With LDA, we obtain for the (001) surface plane of tellurium (Te) [Pm3̄m] (13.0 Å film) an E_surf of 0.29 J/m².